| Formula | Case | Theory | Remark | Result |
|---|---|---|---|---|
| (2×2)-O_fcc/Ir(111) at θ_O = 0.25 | C atom (in C9H15Pt; bonded to H, 2 C and Pt; one of 3 alike) of the adsorbed product of the step Pt(MeCp)Me3 → C9H15Pt* + H* (Pt(MeCp)Me3 dissociates at a C-H bond of the ring's methyl), surface concentration Γ = 0.98 nm⁻² | RPBE ΔSCF on r2SCAN+rVV10 geometries | its lab check passed, but had no case like this; the product may have lower forms | Fermi-referenced C 1s XPS binding energy calibrated to a single measured peak 284.56 eV |
| (0001) surface of β-Si3N4 with NH2 and NH coverages of 6.0 and 6.0 nm⁻² | C atom (bonded to 3 H and Al) of intact adsorbed AlMeCl2, surface concentration Γ = 0.67 nm⁻² | r2SCAN ΔSCF on r2SCAN+rVV10 geometries | its lab check passed, but had no case like this | BE(C 1s) relative to E_vac of the surface prior to adsorption (single-line experimental calibration) 287.42 eV |
| gaseous carbon tetrachloride (CCl4) | C atom (bonded to 4 Cl), free molecule | r2SCAN ΔSCF on r2SCAN+rVV10 geometries | - | C 1s XPS binding energy on the vacuum scale with single-line experimental calibration 296.69 eV; XPS chemical shift of C 1s vs. C bonded to 4 H in CH4(g) 5.85 eV; initial-state term of ΔEB(C 1s) relative to C attached to 4 H in CH4 gas 7.43 eV; screening contribution to the C 1s binding energy shift with respect to C bound to 4 H atoms in gaseous CH4 -1.58 eV |
| pristine Mo(110) | C atom (bonded to 3 H and C; one of 3 alike) of intact adsorbed (2,4-dimethylpentadienyl)(ethylcyclopentadienyl)ruthenium, surface concentration Γ = 0.89 nm⁻² | RPBE ΔSCF on r2SCAN+rVV10 geometries | its lab check passed, but had no case like this; partly dissociated, with a bond stretched by over 18%; the hole is probably overscreened in this small cell; a charge-transfer final state, so the main line may lie higher | Fermi-referenced C 1s XPS binding energy calibrated to a single measured peak 285.83 eV |
| pristine NiSi(010) in the Pnma setting with b as the smallest lattice parameter | C atom (in C4H10AlO; bonded to H, O and 2 C) of reacted AlMe2(OiPr) (split into C4H10AlO (on Ni and Si) and CH3 (on Si)), surface concentration Γ = 0.44 nm⁻² | r2SCAN ΔSCF on r2SCAN+rVV10 geometries | its lab check passed, but had no case like this; the thin slab distorts; the surface is metastable, as it has a lower form; other products may be lower | Fermi-referenced C 1s XPS binding energy calibrated to a single measured peak 286.84 eV |
| α-cristobalite SiO2(101) with 4.9 single silanols per nm² | C atom (in C9H22N3, which has no bond to the surface; bonded to 3 N) of reacted N,N'-diisopropyl-N'',N''-dimethylguanidine (turned into C9H22N3 (with H from the slab, with no bond to the surface)), coverage 0.61 per nm² | HSE06 ΔSCF on r2SCAN+rVV10 geometries | its lab check passed, but had no case like this; other products may be lower | BE(C 1s) relative to E_vac of the surface prior to adsorption (single-line experimental calibration) 294.41 eV |
| gaseous N,N'-di-tert-butylacetamidine (HtBu-amd) | C atom (bonded to 3 H and C; C-C 1.52 Å), free molecule | r2SCAN ΔSCF on r2SCAN+rVV10 geometries | - | C 1s XPS binding energy on the vacuum scale with single-line experimental calibration 290.59 eV; XPS chemical shift of C 1s vs. C bonded to 4 H in CH4(g) -0.25 eV; initial-state term of ΔEB(C 1s) relative to C attached to 4 H in CH4 gas 0.64 eV; screening contribution to the C 1s binding energy shift with respect to C bound to 4 H atoms in gaseous CH4 -0.89 eV |
| gaseous N,N'-diisopropylacetamidine (HiPr-amd) | C atom (bonded to H, N and 2 C; C-N 1.45 Å, C-C 1.52 to 1.53 Å), isolated molecule | HSE06 ΔSCF on r2SCAN+rVV10 geometries | - | C 1s XPS binding energy on the vacuum scale with single-line experimental calibration 290.83 eV; XPS chemical shift of C 1s vs. C bonded to 4 H in CH4(g) -0.01 eV |
| amorphous InGaZnO4 with 6.9 OH per nm² | C atom (in C11H24N3Zr; bonded to H, 2 C and Zr; one of 5 alike) of reacted ZrCp(NMe2)3 (turned into C11H24N3Zr (with H from the slab, on Ga and O)), coverage 0.86 per nm² | PBEsol ΔSCF on r2SCAN+rVV10 geometries | its lab check passed, but had no case like this; one small patch, and a learned potential made the glass; the surface is metastable, as it has a lower form; other products may be lower | BE(C 1s) relative to E_vac of the surface prior to adsorption (single-line experimental calibration) 289.80 eV |
| bare NiAl (110) substrate | C atom (bonded to 3 H and C; one of 2 alike) of intact adsorbed acetone, surface concentration Γ = 1.08 nm⁻² | RPBE ΔSCF on r2SCAN+rVV10 geometries | its lab check passed, but had no case like this | Fermi-referenced C 1s XPS binding energy calibrated to a single measured peak 284.26 eV |
| (111)-oriented CoSi2 with a bare surface ending in the atomic planes Si, Co, Si | C atom (bonded to H and C, and to Si and Co of the surface; one of 2 alike) of intact adsorbed C2H2, surface concentration Γ = 0.91 nm⁻² | r2SCAN ΔSCF on r2SCAN+rVV10 geometries | its lab check passed, but had no case like this | Fermi-referenced C 1s XPS binding energy calibrated to a single measured peak 283.33 eV |
| gaseous N,N'-dimethyl-2,4-pentanediimine (enamine) (Hnacnac) | C atom (bonded to 3 H and C; C-C 1.51 Å), isolated molecule | PBEsol ΔSCF on r2SCAN+rVV10 geometries | - | C 1s XPS binding energy on the vacuum scale with single-line experimental calibration 290.26 eV; XPS chemical shift of C 1s vs. C bonded to 4 H in CH4(g) -0.58 eV |